Task: estimate the r2SCAN + SOC result for MoCo2B4 (Immm) (remark: not checked against measurements).
Answer: A_FS (sum of spin-up and spin-down) 20.8 Å⁻², average carrier speed at the Fermi level 4.63 ×10⁵ m/s and density of states at the Fermi level 0.254 states/(eV atom)

Q: What does r2SCAN give for Pd₃Be (Cmcm) (remark: not checked against measurements)?
A: The A_FS (sum of spin-up and spin-down) is 25.6 Å⁻², the average carrier speed at the Fermi level is 7.06 ×10⁵ m/s and the density of states at the Fermi level is 0.304 states/(eV atom).

Q: What does TASK give for ZrPtGa (P-62m) (remark: not checked against measurements; the lattice has imaginary phonons at 295 K in one or more functionals)?
A: The A_FS (sum of spin-up and spin-down) is 11.0 Å⁻², the average carrier speed at the Fermi level is 6.42 ×10⁵ m/s and the density of states at the Fermi level is 0.192 states/(eV atom).

Task: estimate the LAK result for Nb₅B₆ (Cmmm) (with the a axis shorter than b) (remark: not checked against measurements).
Answer: A_FS (sum of spin-up and spin-down) 24.2 Å⁻², average carrier speed at the Fermi level 6.62 ×10⁵ m/s and density of states at the Fermi level 0.265 states/(eV atom)